[r2SCAN] SbGaSe2Te in R3m (remark: doubtful: it includes the strain energy of another functional's geometry): heat of formation = -0.30 eV/atom
[PBEsol] CsTmO2 in R-3m: heat of formation = -2.51 eV/atom
[SevenNet-l3i5 (machine-learned potential)] BaAuSi in P-6m2: heat of formation = -0.60 eV/atom
[PET-OMat-S+D3(BJ) (machine-learned potential)] Cs2LuScTe4 in R-3m, (1,1) superlattice: heat of formation = -1.30 eV/atom